Simulation summary

elemental tantalum (Ta) in Im-3m, Os solute / RPBE on r²SCAN geometries (remark: the same calculation in r2SCAN missed its lab check on differences between solutes) / activation energy for vacancy-mediated diffusion at equilibrium, referenced to the most stable site 4.75 eV
columbium (Nb) in Im-3m, Ag solute / PBEsol on r²SCAN geometries (remark: the same calculation in r2SCAN missed its lab check on differences between solutes) / activation energy for vacancy-mediated diffusion at equilibrium, referenced to the most stable site 3.56 eV